Computed values

[r2SCAN+rVV10] rhombohedral InBr3 (R-3, no. 148): electron mass (in the ab plane) = 0.42 m_e, electron mass (along c) = 0.44 m_e
[r2SCAN+U] triclinic Nb3V(PO4)6 (P1, no. 1): electron mass (at 20° from [01−1]) = 6.4 m_e, electron mass (normal to the bc plane) = 6.7 m_e, electron mass (at 12° from c) = 8.0 m_e
[r2SCAN+rVV10] C24H26Cl2N4O12 (P2/c): electron mass (at 6° from [10−1]) = 3.3 m_e, electron mass (at 11° from [101]) = 12 m_e, electron mass (along b) = 42 m_e
[r2SCAN+rVV10] monoclinic SnCl4·8H2O (C2/c, no. 15): electron mass (at 6° from c) = 0.80 m_e, electron mass (along b) = 1.2 m_e, electron mass (at 6° from the normal to the bc plane) = 1.9 m_e